First-principles data

| Compound | Case | Method | Remark | E − E(AbbA BaC) [meV per unit cell] |
|---|---|---|---|---|
| vdW heterojunction of 1L MgCl2 on 1L GaS with antiparallel AbbA-CbA stacking order | stacking sequence read from the bottom up, capital letters denote anions, lattice-matched by strain | HSE06-D3(BJ) on r²SCAN+rVV10 geometries | not checked against measurements; sensitive to the layer spacing, which this method didn't relax | -0.83 |